Compound, Symmetry, System, Theory, Result, measured
HoGaBr6, P-1, -, r2SCAN+rVV10, density 4.58 g/cm³; energy above competing phases 24 meV/atom, -
GaGe3N5, "Pm, No. 6", treated as non-magnetic, r2SCAN, density 5.45 g/cm³; cohesive energy 4.49 eV/atom; states at Fermi level 0.01 per eV per atom, -
TiAsPSe6, "R3, No. 146", -, r2SCAN, density 4.06 g/cm³; energy above competing phases 58 meV/atom; cohesive energy 3.36 eV/atom, -
TiSn3Sb5, "P-43n, No. 218", -, r2SCAN+rVV10, density 6.85 g/cm³; energy above competing phases 23 meV/atom; cohesive energy 3.39 eV/atom; states at Fermi level 0.27 per eV per atom, -
Cs(O2)2Cl, "I4/mmm, No. 139", -, r2SCAN, density 2.53 g/cm³; energy above competing phases 41 meV/atom; cohesive energy 2.95 eV/atom, "Cs(O2)2Cl (orthorhombic, Pnma): density = 3.327 g/cm³ (277 K)"
BaPbCr2O5, "P4/nmm, No. 129", -, r2SCAN+U, density 7.04 g/cm³, -
ScTa3, "P4/nmm, No. 129", -, r2SCAN, density 12.33 g/cm³; energy above competing phases 34 meV/atom; cohesive energy 6.95 eV/atom; states at Fermi level 1.19 per eV per atom, -
Ni3ScF15, R32, -, r2SCAN, density 2.90 g/cm³; energy above competing phases 20 meV/atom; cohesive energy 3.73 eV/atom, -
CsK4BaMg8Ga8(NO)F48·2H2O, "P1, No. 1", -, r2SCAN, density 3.33 g/cm³; energy above competing phases 19 meV/atom; cohesive energy 4.43 eV/atom, -
Zr3O5Se, "Pmmn, No. 59", -, r2SCAN+rVV10, density 6.14 g/cm³; energy above competing phases 34 meV/atom; cohesive energy 7.27 eV/atom, -
Sc3Pt3SiP2, "P-62m, No. 189", -, r2SCAN, density 9.46 g/cm³; energy above competing phases 37 meV/atom; cohesive energy 5.85 eV/atom; states at Fermi level 0.41 per eV per atom, -
V3Se4, "C2/m, No. 12", -, r2SCAN+rVV10, density 5.83 g/cm³; cohesive energy 4.71 eV/atom; states at Fermi level 0.101 per eV per atom, -